Calculated properties

HSE06 predicts that Na incorporated on the Mg sublattice adjacent to Na incorporated on the Mg sublattice in MgO (magnesium oxide) (charge -1, spin 1/2, about C2v symmetry, nucleus: Mg with 6 O at 2.09 to 2.11 Å, 3.43 Å from the atom with the most spin, mean of 2 alike) (remark: HSE06, which gave the structure, may spread the hole too far) has a ²⁵Mg nuclear quadrupole coupling constant of 0.85 MHz and a spin density integrated over the atom's Voronoi cell of -0.002 electrons.